First-principles data

With DFT (r2SCAN), we obtain for CoRh4Si2 [R-3m] a volume per atom of 14 Å³/atom. With DFT (r2SCAN), we obtain for Zr4PbC3 [R-3m] a ρ of 7.95 g/cm^3, an energy above the convex hull of competing phases of 22 meV atom⁻¹, an E_coh per atom of 6.95 eV atom⁻¹ and an electronic DOS g(EF) of 0.32 per eV per atom.